Simulation summary

extra Sr atom in amorphous phosphosilicate with eight Si per P, +2 charge state, Fermi level at the middle of the gap, averaged over supercells using the most stable site in each; DD-PBE0 on r2SCAN geometries (remark: not checked against measurements; the glass is a bond-switching model); solution energy relative to an isolated Sr atom -5.76 eV
clean amorphous Al2O3 surface, reaction AlCl3* + pyridine(g) → AlCl3(py)* (py = pyridine) at a top Al atom (originally bonded to 3 O), simulation cell with a 1.11 nm² cross-section parallel to the surface; r2SCAN+rVV10 (remark: not checked against measurements; a state may be metastable; one patch of a glass that a learned potential made); ligand uptake energy (negative = exothermic) -1.14 eV
gas-phase dissociative electron attachment e⁻ + PdF(acac) → Pd(acac)⁻ + F, acac: acetylacetonato; PBE0-D3(BJ)//ωB97X-D3(BJ) (remark: not checked against measurements); thermochemical threshold Eth(0 K) 2.77 eV
beta-gallium(III) oxide in C2/m, Ca-H pair (Ca_Ga–H_i), Ga site with O coordination number 6 and average bond distance 2.00 Å, supercell moment 1 μB for charge +1, 0 μB for charge 0; DD-r2SCAN; (1+/0) charge transition level above the VBM 1.26 eV; (1+/0) charge transition level below the CBM 4.28 eV
an intermediate of the gas-phase ligand exchange RuF5 + SiH2I2 → RuF4I + SiH2FI, quartet, with both the old and the new bonds; ωB97X-D3(BJ); d(Ru–F) for the bond broken by the reaction 2.30 angstrom; MBO of the Ru–F bond that breaks in the reaction 0.17; d(Si–I) for the bond broken by the reaction 2.46 angstrom; MBO of the Si–I bond that breaks in the reaction 0.97; Ru–I separation for the bond created by the reaction 2.84 angstrom; Mayer bond order for the ruthenium–iodine bond established in the course of the reaction 0.44
germanium vacancy (V_Ge) near the interface of SiO2 with (001)-oriented Si0.75Ge0.25 biaxially strained to match silicon, 4.7 Å deep in Si0.75Ge0.25 from interface 2, site coordinated by 1 Ge and 3 Si; DFT-HSE06 (remark: one site in one model; one charge is only metastable; a nearby site is lower; a lower state of another sort isn't counted; this method missed its lab check); ε(+1/0) − E_VBM, Si0.75Ge0.25 -0.07 eV; trap depth below the Si0.75Ge0.25 conduction band edge, +1/0 transition 0.98 eV; +1/0 CTL referenced to the VBM of amorphous SiO2 4.33 eV; thermodynamic transition level (+1/0), energy below the conduction band minimum of amorphous SiO2 3.14 eV
adsorbed Zr monomer on TiN(111) precovered with one monolayer of O in the positions of the next N atoms; transition-state theory on rev-vdW-DF2 with r2SCAN+rVV10's prefactor (remark: the same calculation in r2SCAN+rVV10 missed its lab check on barriers; an idealized termination); surface-diffusion hop rate per path, lowest-barrier direction, 25 °C 2.6e-07 s⁻¹; surface-diffusion hop rate per path, lowest-barrier direction, 100 °C 0.0020 s⁻¹; surface-diffusion hop rate per path, lowest-barrier direction, 250 °C 53 s⁻¹; surface-diffusion hop rate per path, lowest-barrier direction, 400 °C 15000 s⁻¹
the reaction SiHCl3* → SiHCl2* + Cl* on Si-terminated TaSi2(10-12) precovered with 11.8 Si per nm², 1.53 nm² cell; r2SCAN+rVV10//rev-vdW-DF2 (remark: the same calculation in rev-vdW-DF2 missed its lab check on clean surfaces' barriers); intrinsic activation energy of the surface step, from the adsorbed reactant 0.68 eV; reverse reaction barrier with respect to separately adsorbed products 1.85 eV; energy of the activated complex relative to the reactant in the gas phase 0.19 eV
transition state of fluorine in-diffusion at the Co–Si-terminated CoSi2(110) surface, most weakly bound F adatom at a coverage of 4.9 atoms/nm² (4 per cell), the rest remaining adsorbed, between its most stable surface site and its most stable subsurface site within 2.15 Å of the surface; rev-vdW-DF2; largest shift in a host atom's position caused by all fluorine atoms in the cell 0.71 angstrom; elastic energy stored in the cell's host lattice by all its fluorine atoms 3.12 eV
second transition state in the aqueous cleavage of the Si-Si bond of SiF3-SiH2PH2 (a cluster model of phosphorus-doped silicon) by HF2⁻, 3 further explicit waters, etchant at 1 mol/L, associative path; at this point: Si-F forms and H transfer; ωB97M-V/SMD//B3LYP-D4; Si-Si Wiberg bond order (bond to the leaving group) 0.85; IAO atomic charge at the Si centre 1.70 e; net atomic charge of the leaving Si from IAO population analysis 0.27 e; Wiberg bond index (WBI) for the incipient Si–F bond 0.15
gas-phase reaction MoCp2 + cyclo[NHSiH2NHSiH2] → MoH(cyclo[NSiH2NHSiH2])Cp2, second reactant: a molecular model of a silazane ring of two Si; surface modeled: silicon nitride; transition-state theory with Eckart tunneling on PBE0-D3(BJ)//ωB97X-D3(BJ) (remark: not checked against measurements; a structure keeps a stray imaginary mode; needs a change of spin, so may be far slower; another path, which needs no crossing of spins, may set the rate); common logarithm of the limiting high-pressure second-order rate constant in cm³/(molecule·s) at 100 °C via the singlet pathway -19.9; common logarithm of the limiting high-pressure second-order rate constant in cm³/(molecule·s) at 200 °C via the singlet pathway -19.0; common logarithm of the limiting high-pressure second-order rate constant in cm³/(molecule·s) at 300 °C via the singlet pathway -18.4; common logarithm of the limiting high-pressure second-order rate constant in cm³/(molecule·s) at 400 °C via the singlet pathway -17.9
CH3CCHC(CH2)O on Al-terminated NiAl(100); RPBE//rev-vdW-DF2 (remark: the same calculation in rev-vdW-DF2 missed its lab check); reaction energy to form it from the gases CH4, H2O and H2 4.84 eV
inward diffusion of N at the Al-terminated Al3Ti(110) surface, 1.4 N atoms/nm², from its most stable site up to 2.15 Å deep to that 2.15 to 5 Å deep; RPBE + harmonic transition-state theory on rescaled rev-vdW-DF2 geometries and vibrations (remark: not checked against measurements); log10 of the rate coefficient in 1/s at 200 °C -2.7; log10 of the rate coefficient in 1/s at 300 °C 0.0; log10 of the rate coefficient in 1/s at 400 °C 1.9
NbSi2 in P6222, interstitial Pt; RPBE on r2SCAN geometries (remark: not checked against measurements); solution energy of Pt relative to bulk Pt 2.19 eV
amorphous indium gallium zinc oxide with an atomic ratio of In:Ga:Zn = 4:1:1, O atom (bonded to 1 In, 1 Ga and 1 Zn; 2.80 Å from the defect) at an O vacancy holding two H (charge +2; as one H on metal and a hydroxyl; the missing O was bonded to 4 In; nearest metals In at 2.1 Å, In at 2.3 Å, In at 2.5 Å, In at 2.6 Å and Ga at 3.3 Å); HSE06 on r2SCAN geometries (remark: such values missed their lab check; a learned potential made the glass); ¹⁷O NMR quadrupolar coupling parameter C_Q 4.78 MHz
electron-attachment-induced fragmentation of vapor-phase SeCl(NiPr2) into Se(NiPr2)⁻ and neutral Cl; ωB97M-V//ωB97X-D3(BJ) (remark: not checked against measurements); thermochemical threshold Eth(0 K) 1.21 eV
amorphous indium gallium zinc oxide with an atomic ratio of In:Ga:Zn = 3:2:1, O atom (bonded to 1 In and 2 Ga; 3.75 Å from the defect) at an O vacancy holding two H (charge 0; as two H on metals; the missing O was bonded to 1 In and 2 Ga; nearest metals Ga at 2.1 Å, In at 2.1 Å, Ga at 2.4 Å, Ga at 3.2 Å and In at 3.7 Å); DFT-r2SCAN (remark: such values missed their lab check; a learned potential made the glass); ¹⁷O NMR quadrupolar coupling parameter C_Q 5.94 MHz; electric field gradient asymmetry parameter 0.11
cubic indium(III) oxide, Zn-Zn pair (Zn_In–Zn_In), lowest-energy configuration for each charge state; DD-r2SCAN (remark: the pair may not be bound; not checked against measurements); minimum principal component of the elastic dipole tensor, charge state -2, Fermi level at the valence band maximum (positive for expansion) -7.1 eV; intermediate principal component of the defect elastic dipole in charge state -2, Fermi energy at the valence-band maximum, positive for a defect that expands the host -6.4 eV; largest principal value of the elastic dipole tensor in charge state -2 with the Fermi level at the VBM (positive for lattice expansion) -5.5 eV
isolated slab with 8 metal-atom layers built from bulk ferroelectric Pca21 HfO2 in the (101) orientation, polar c axis, 36 Å² surface cell with 1 H2O adsorbed per face and 1 H⁺ moved from the P+ face to the P− face; LDA on r2SCAN+rVV10 geometries (remark: not checked against measurements; the bare film is only metastable); H2O adsorption energy per cell relative to the bare film (negative = favorable) -5.732 eV
reaction Cu(CH3C(O)CHC(CH2)O)(P(CH3)3)* → Cu(P(CH3)3)* + CH3C(O)CHC(CH2)O* on Al/Cu-terminated η2-CuAl(001) (axes b < c < a); rev-vdW-DF2; stretched Cu-O bond length in the TS geometry (bond breaking) 3.28 angstrom; abs(ν_imag) at the TS, rigid slab 48 cm-1; net Bader charge of the adsorbate at the transition state -2.03 e; ZPE correction to Ea,fwd 0.00 eV
(101) surface of α-cristobalite SiO2 with 4.9 NH2 groups per nm², gain peak (mostly the free N-H stretch of weakly hydrogen-bonded NH2 bonded to Hf and Si) in the infrared difference spectrum (after less before, reacting groups only, field normal to the surface, 20 cm-1 line width) of the step N-H* + HfCl4 → N-HfCl3* + HCl, cell covering 1.6 square nanometres; r2SCAN+rVV10 (remark: not checked against measurements; one of several forms of this termination; the product may have lower forms); increase in infrared intensity per cell (equivalent single line of the same height) 10 km/mol
silicon, Sn-Ni pair (Sn_Si–Ni_i), charge +1, spin 1/2, about Cs symmetry, nucleus: Si with 1 Ni at 2.26 Å and 4 Si at 2.34 to 2.47 Å, 2.26 Å from the atom with the most spin; DFT-HSE06 (remark: sensitive to the k-mesh; the isotropic part lacks core polarization); ²⁹Si isotropic hyperfine coupling constant -10.7 MHz; ²⁹Si dipolar hyperfine coupling T (A∥ = a_iso + 2T) -11.8 MHz
the aqueous cleavage of the Si-Si bond of SiH-Si at a corner of a ten-atom cage cut from silicon and capped with H, as on a (111) face (a cluster model of silicon) by HF2⁻ with NH4⁺, 3 further explicit waters, etchant at 1 mol/L, its parts already together, associative path; LC-ωPBE-D3(BJ)/SMD//B3LYP-D4 (remark: this method missed its lab check; the change with temperature is unreliable; rough, as its top isn't a saddle); log10 of the Eyring rate constant per bond (s⁻¹) at 80 °C and 1 M preassociated etchant -9.4
Mg at the Σ19 (331)[1-10] symmetric tilt grain boundary in fcc Al, substituting for Al, 5.75 solute atoms per nm²; DFT-r2SCAN; smallest distance between two Mg atoms 2.82 angstrom; closest Mg-Al approach 2.99 angstrom; change in grain boundary normal expansion with respect to the clean boundary 0.26 angstrom
rutile SnO2 in P42/mnm, Ga on Sn's site next to Ta on Sn's site, in its lowest form at each charge; DD-r2SCAN (remark: not checked against measurements); minimum principal component of the elastic dipole tensor for q = 0 (positive = expansive) -12.4 eV; second-largest principal component of the elastic dipole tensor for charge state 0 (positive if the defect expands the lattice) -10.6 eV; largest principal value of the elastic dipole tensor in charge state 0 (positive for lattice expansion) -5.6 eV
HfZrO4 in Pc, Sr on Hf's site next to W on Hf's site, polar orthorhombic phase, Hf and Zr in alternate (001) planes, charge +1, spin 1/2, about C1 symmetry, nucleus: Sr with 8 O at 2.31 to 3.04 Å, part of the defect, 2.32 Å from the atom with the most spin; DFT-HSE06 (remark: this charge is never the stable one); atomic f spin population ρf (PAW sphere) 0.003 electrons
reaction Ni(iPr-dad)* → Ni(CH3CH(CH3)NCHCHNC(CH3)CH3)* + H* on Ni/Si-terminated NiSi(010) (axes b < a < c), iPr-dad: 1,4-diisopropyl-1,4-diazabutadiene; rev-vdW-DF2 (remark: this method puts whole depositions too far uphill; the surface itself rearranges); ΔE of reaction with adsorbates at infinite separation -0.28 eV
the reaction NH3* → NH2* + H* on Ir(111) precovered with 1.9 (Cp) per nm², 1.61 nm² cell; harmonic transition-state theory on optB88-vdW//rev-vdW-DF2 (remark: the same calculation in rev-vdW-DF2 missed its lab check on clean surfaces' barriers; the layer has a lower arrangement that the search missed); 200 °C forward rate constant, log10(k/s⁻¹) 2.2; 300 °C forward rate constant, log10(k/s⁻¹) 4.0; 400 °C forward rate constant, log10(k/s⁻¹) 5.3
transition state for N penetration into the Mo(100) surface, N adlayer at 5.0 atoms nm⁻², 4 per cell, its weakest-bound atom between the most stable site no deeper than 2.15 Å and the most stable site 2.15–4.3 Å deep, other adatoms left on the surface; rev-vdW-DF2; lower of the two N vibrational frequencies perpendicular to the path (host atoms fixed) 527 cm-1; larger of the two nitrogen normal-mode frequencies transverse to the reaction path with the host immobilized 699 cm-1
amorphous In-Ga oxide (In:Ga = 2:1), Ga atom (bonded to 5 O; 3.31 Å from the defect) at interstitial H (charge +1; as a hydroxyl; nearest metals In at 2.5 Å, In at 2.6 Å, In at 2.8 Å, Ga at 2.9 Å and In at 3.0 Å); DFT-r2SCAN (remark: such values missed their lab check; a learned potential made the glass; includes a lasting rearrangement of the glass); ⁷¹Ga NMR quadrupolar coupling parameter C_Q 16.8 MHz; electric field gradient asymmetry parameter 0.68
zinc-blende SiGe in F-43m, Cr replacing Si (Cr_Si), an ordered alloy, charge -1, spin 3/2, about C3v symmetry, nucleus: Cr with 4 Ge at 2.45 to 2.46 Å, part of the defect and with the most spin; DFT-HSE06 (remark: transition-metal guests' couplings missed their lab check; may be spin-contaminated; the orbital term is left out, and may be large); isotropic ⁵³Cr hyperfine coupling constant 10.8 MHz; ⁵³Cr dipolar hyperfine coupling A_dip (A∥ = A_iso + 2A_dip) -3.90 MHz
indium(III) phosphide, N-O pair (N_P–O_P), q = +1; DFT-r2SCAN (remark: such values missed their lab check, which had only other elements; one k-point can split like atoms by about 0.3 eV); initial-state chemical shift of the indium 3d binding energy for one atom 4.3 Å from the centre of the defect, referenced to the perfect lattice 0.48 eV; initial-state P 2p core-level binding energy shift relative to the pristine crystal, averaged over 2 atoms at 5.4 Å from the defect center (lower value of 2 inequivalent site types at that distance) 0.18 eV; P 2p BE shift vs. defect-free bulk in the initial-state approximation (single atom 5.4 Å from the defect centre, higher-valued of 2 environments at this distance) 0.24 eV; initial-state chemical shift of the phosphorus 2p binding energy for one atom 5.5 Å from the centre of the defect, referenced to the perfect lattice 0.17 eV; initial-state chemical shift of the phosphorus 2p binding energy for one atom 6.1 Å from the centre of the defect, referenced to the perfect lattice 0.17 eV